Computed values

compound  symmetry  case  method  remark  result
ZrP2S6  P42/m, No. 84  negative charge carriers (e⁻)  HSE06 + spin-orbit coupling  -  Seebeck coefficient at 600 K (doping 1e+18 per cm³) -569 μV/K; Seebeck coefficient at 600 K (doping 1e+19 per cm³) -372 μV/K; Seebeck coefficient at 600 K (doping 1e+20 per cm³) -189 μV/K; Seebeck coefficient at 600 K (doping 1e+21 per cm³) -75 μV/K
AgZn2AlS4  I-42m, No. 121  free holes  r²SCAN + spin-orbit coupling  -  Seebeck coefficient at 600 K (doping 1e+18 per cm³) 797 μV/K; Seebeck coefficient at 600 K (doping 1e+19 per cm³) 599 μV/K; Seebeck coefficient at 600 K (doping 1e+20 per cm³) 402 μV/K; Seebeck coefficient at 600 K (doping 1e+21 per cm³) 214 μV/K
SrAgAsO4  Cmcm, No. 63  free holes  r²SCAN + spin-orbit coupling  -  Seebeck coefficient at 600 K (doping 1e+18 per cm³) 763 μV/K; Seebeck coefficient at 600 K (doping 1e+19 per cm³) 564 μV/K; Seebeck coefficient at 600 K (doping 1e+20 per cm³) 367 μV/K; Seebeck coefficient at 600 K (doping 1e+21 per cm³) 178 μV/K
forsterite (Mg2SiO4)  Pnma  holes  HSE06 + spin-orbit coupling  -  Seebeck coefficient at 600 K (doping 1e+18 per cm³) 700 μV/K; Seebeck coefficient at 600 K (doping 1e+19 per cm³) 502 μV/K; Seebeck coefficient at 600 K (doping 1e+20 per cm³) 306 μV/K; Seebeck coefficient at 600 K (doping 1e+21 per cm³) 126 μV/K
BaSrNF  R3m, No. 160  free holes  HSE06 + spin-orbit coupling  The holes are so heavy that they may hop rather than move in bands, which the calculation assumes  Seebeck coefficient at 600 K (doping 1e+18 per cm³) 889 μV/K; Seebeck coefficient at 600 K (doping 1e+19 per cm³) 691 μV/K; Seebeck coefficient at 600 K (doping 1e+20 per cm³) 492 μV/K; Seebeck coefficient at 600 K (doping 1e+21 per cm³) 293 μV/K
CsPrS2  R-3m  electrons  r²SCAN + spin-orbit coupling  -  Seebeck coefficient at 600 K (doping 1e+18 per cm³) -613 μV/K; Seebeck coefficient at 600 K (doping 1e+19 per cm³) -416 μV/K; Seebeck coefficient at 600 K (doping 1e+20 per cm³) -224 μV/K; Seebeck coefficient at 600 K (doping 1e+21 per cm³) -76 μV/K
Pt2S3 (platinum sesquisulfide)  R-3m, No. 166  negative charge carriers (e⁻)  HSE06 + spin-orbit coupling  -  Seebeck coefficient at 600 K (doping 1e+18 per cm³) 10 μV/K; Seebeck coefficient at 600 K (doping 1e+19 per cm³) 10 μV/K; Seebeck coefficient at 600 K (doping 1e+20 per cm³) 10 μV/K; Seebeck coefficient at 600 K (doping 1e+21 per cm³) 12 μV/K
Ca3SiO  Pm-3m, No. 221  free holes  r²SCAN + spin-orbit coupling  The undoped crystal's own electrons and holes change the coefficient by 10 μV/K or more up to 10¹⁸ per cm³ at 300 K, up to 10¹⁹ at 600 K and up to 10¹⁹ at 900 K, and the second set's often at heavier doping and lower temperature too. Those values hang on the gap, and on giving electrons and holes the same relaxation time. r2SCAN usually makes a gap too narrow. HSE06 gives these bands a gap of 0.46 eV  Seebeck coefficient at 600 K (doping 1e+18 per cm³) 77 μV/K; Seebeck coefficient at 600 K (doping 1e+19 per cm³) 229 μV/K; Seebeck coefficient at 600 K (doping 1e+20 per cm³) 115 μV/K
Ba3Nb2O2(PO4)4  P-1  holes  r²SCAN + spin-orbit coupling  -  Seebeck coefficient at 600 K (doping 1e+18 per cm³) 713 μV/K; Seebeck coefficient at 600 K (doping 1e+19 per cm³) 515 μV/K; Seebeck coefficient at 600 K (doping 1e+20 per cm³) 317 μV/K; Seebeck coefficient at 600 K (doping 1e+21 per cm³) 123 μV/K
Sb4Se3S3  P21/m, No. 11  negative charge carriers (e⁻)  r²SCAN + spin-orbit coupling  The undoped crystal's own electrons and holes change the coefficient by 10 μV/K or more up to 10¹⁸ per cm³ at 900 K, and the second set's often at heavier doping and lower temperature too. Those values hang on the gap, and on giving electrons and holes the same relaxation time. r2SCAN usually makes a gap too narrow. HSE06 gives these bands a gap of 1.47 eV  Seebeck coefficient at 600 K (doping 1e+18 per cm³) -560 μV/K; Seebeck coefficient at 600 K (doping 1e+19 per cm³) -362 μV/K; Seebeck coefficient at 600 K (doping 1e+20 per cm³) -170 μV/K; Seebeck coefficient at 600 K (doping 1e+21 per cm³) -49 μV/K
C6H6CuN5  Pmmn, No. 59  negative charge carriers (e⁻)  HSE06 + spin-orbit coupling  -  Seebeck coefficient at 600 K (doping 1e+18 per cm³) -726 μV/K; Seebeck coefficient at 600 K (doping 1e+19 per cm³) -528 μV/K; Seebeck coefficient at 600 K (doping 1e+20 per cm³) -331 μV/K; Seebeck coefficient at 600 K (doping 1e+21 per cm³) -147 μV/K
CaMgSi (calcium magnesium silicide)  Pnma, No. 62  free holes  r²SCAN + spin-orbit coupling  The undoped crystal's own electrons and holes change the coefficient by 10 μV/K or more up to 10¹⁸ per cm³ at 300 K, up to 10¹⁹ at 600 K and up to 10²⁰ at 900 K, and the second set's often at heavier doping and lower temperature too. Those values, of which some even have their sign reversed, hang on the gap, and on giving electrons and holes the same relaxation time. r2SCAN usually makes a gap too narrow. HSE06 gives these bands a gap of 0.29 eV  Seebeck coefficient at 600 K (doping 1e+18 per cm³) -13 μV/K; Seebeck coefficient at 600 K (doping 1e+19 per cm³) 79 μV/K; Seebeck coefficient at 600 K (doping 1e+20 per cm³) 150 μV/K; Seebeck coefficient at 600 K (doping 1e+21 per cm³) 69 μV/K